DFT results

Formula; Symmetry; System; Functional; Remark; Result
CaMnOS; Cmc21; -; HISS; not the ground state; theoretical band gap 3.49 eV
HfGe₂(0001) surface; P6₂22; 16.3 Å slab; r2SCAN+SOC; doubtful: it includes the strain energy of another functional's geometry; surface energy 1.68 J/m2
U4B3C5; Pmm2; -; r²SCAN; -; "lattice constant a 3.233 Å; lattice constant b 3.645 Å; lattice constant c 11.80 Å"
MgPtPd₄; Cmmm; -; GGA-PBEsol; -; density of states within about 0.4 eV of the Fermi level 0.907 states/eV per atom
Au₄InGa₂; -; (101̄1)-oriented film, ≈11-Å-thick layer with the outermost Ga substituted by Si, indices in the ordered crystal's lattice basis; GGA-PBEsol; -; density of states within about 0.2 eV of the Fermi level 0.338 states/eV per atom
Fe₂NiAl₃; P4/mmm; Pb(Al) (next to 6 Al and 8 Fe), substituted fraction x = 1/12; HSE; -; "density of states within about 0.4 eV of the Fermi level 0.219 states/eV per atom; spin polarisation near the Fermi level -12.72 %; largest spin moment on one atom 0.499 μB"
Ca4LaY3Ir4Zn4; C2; -; SevenNet-l3i5 (machine-learned potential); -; volume 23.8 Å³/atom
MgSc₂In; Cmcm; Zn(In), substituted fraction x = 1/12; HSE; -; substitution energy 0.63 eV
GdMn2Si2; I4/mmm; (100) surface, 5.8 Å film; HSE; -; theoretical band gap 0.00 eV
SrAuBi(112̄0) surface; P6₃mc; 9.6 Å slab; HSE; -; theoretical band gap 0.16 eV
CuMnZrS₄; Imma; neutral V(Zr), 28-atom cell, μi = μi(pure element); GAM; doubtful: it includes the strain energy of another functional's geometry; formation energy 5.93 eV
AgAuIn₄; I422; -; WC; doubtful; density of states within about 0.4 eV of the Fermi level 0.342 states/eV per atom
Sc₄N₂Se₃; C2/m; -; GGA-PBEsol; -; elastic Debye temperature 409.8 K
ordered CdTe₀.₁₂₅Se₀.₅S₀.₃₇₅; P3m1; -; HSE; doubtful: it includes the strain energy of another functional's geometry; energy of mixing from Cd2SeS and Cd2TeSe in the P3m1 structure 2.642 meV/atom
BaNiSnGe₂; I4mm; Ag(Ni), substituted fraction x = 1/5; r²SCAN; -; density of states within about 0.4 eV of the Fermi level 0.355 states/eV per atom
CaBiS₂Cl(100) surface; C2/m; 13.2 Å slab; GGA-PBEsol; -; electron affinity 4.18 eV
Ca₂LuSbO₆; R3̄; -; GGA-PBEsol; -; electron effective mass 0.41 m_e
La₃Ga₂Ge₄; -; (001)-oriented film, roughly 8 angstroms thick, using the ordered phase's crystallographic axes; optB88-vdW; -; density of states within about 0.2 eV of the Fermi level 0.457 states/eV per atom
pyrite-type GeN2; Pa-3; Br substituting for Ge, 1 in 8; HSE; doubtful: it includes the strain energy of another functional's geometry; substitution energy 9.37 eV
Li₂MgTiO₄(100) surface; I4̄m2; 6.0 Å slab; GGA-PBEsol; -; surface energy 0.88 J/m2
Sc₂ZrIn; -; (100)-oriented film, ~13 Å thick ({110} of the parent tetragonal lattice), outermost Sc replaced by Ti; LDA; -; density of states within about 0.2 eV of the Fermi level 1.405 states/eV per atom
Mg2InBi; Pmmn; Cd substituting for In, 1 in 8; HSE; doubtful; substitution energy 0.05 eV
In₂Al₂BAs₂P₃; Cm; -; PET-OMat-S+D3(BJ) (machine-learned potential); -; formation energy -0.21 eV/atom
La2AsSb; P4/mmm; -; r²SCAN; -; formation energy -1.64 eV/atom
CaAg2Zn2; I4/mmm; -; LDA; -; density of states within about 0.2 eV of the Fermi level 0.438 states/eV per atom
BaPtAl₂(112̄0) surface; R3m; 10.9 Å slab; SevenNet-0 (machine-learned potential); -; surface energy 0.68 J/m2
ZrV₄Mo; F4̄3m; -; r²SCAN; -; density of states within about 0.4 eV of the Fermi level 1.281 states/eV per atom
KAuCl₂(100) surface; C2/m; 8.1 Å slab; WC; -; theoretical band gap 3.79 eV
Cu₅ZnO₈; F4̄3m; neutral Oᵢ, 28-atom cell, μi = μi(pure element); r2SCAN+D4; doubtful: it includes the strain energy of another functional's geometry; formation energy 1.54 eV
Ti₁₀PtSb₅; I422; neutral V(Ti) (6-fold site), 32-atom host supercell; OFR2; -; density of states within about 0.4 eV of the Fermi level 0.977 states/eV per atom
Sc3Mo4; I4/mmm; -; r²SCAN; -; volume 18.7 Å³/atom
Ca₂Pd₃Ag; P6₃/mmc; -; r²SCAN; -; "lattice constant a 5.539 Å; lattice constant c 8.835 Å"